Calculated properties

| Crystal | Space group | Functional | Remark | Result |
|---|---|---|---|---|
| Ca5Mg4 | C2/m, no. 12 | r2SCAN meta-GGA | - | bulk modulus B 24 GPa |
| AuGaSe2 | Cc | r2SCAN+rVV10 | - | electron DOS effective mass 0.43 m0; conduction band effective density of states N_c at 300 K 7.2e+18 cm⁻³; energy separation between the two lowest conduction bands 0.08 eV; effective mass of a hole (m*_h) 0.42 m0; hole density-of-states effective mass 0.55 m0; N_v at 300 K 1e+19 cm⁻³ |
| Ga3ScZn2 | Cmmm, no. 65 | r2SCAN meta-GGA | - | lightness in the CIE L*a*b* color space 86; CIE 1976 a* coordinate 0.00; CIE 1976 b* coordinate 0.00; chroma C* 0.00 |
| Al2NbTa | P4/mmm, no. 123 | r2SCAN meta-GGA | elastically unstable | stiffness matrix element C11 186 GPa; stiffness matrix element C12 200 GPa; stiffness matrix element C13 112 GPa; stiffness matrix element C33 232 GPa; stiffness matrix element C44 117 GPa; stiffness matrix element C66 155 GPa |
| Al3Ge2O14SbSr3 | P321, no. 150 | r2SCAN meta-GGA | - | m_e* 0.45 m0 |
| Sr2Au5Ge | I4mm | r2SCAN meta-GGA | - | spectral width of the indefinite-permittivity range 0.00 eV; average interband dielectric loss factor ε″ over the 800–2500 nm band 38 |
| Mg2O6SnV | P1, no. 1 | HSE06 hybrid DFT | - | calculated E_g (direct) 2.89 eV; calculated band gap including spin-orbit coupling 2.72 eV |
| F6GeSi | Fmmm, no. 69 | r2SCAN+rVV10 | - | Ge 4s electron count per atom (filled states) 1.9; VBM-referenced center of mass of the occupied Ge 4s partial DOS -3.74 eV; Ge 4p electron count per atom (filled states) 0.7; VBM-referenced center of mass of the occupied Ge 4p partial DOS -4.64 eV; Si 3p electron count per atom (filled states) 0.6; VBM-referenced center of mass of the occupied Si 3p partial DOS -5.62 eV |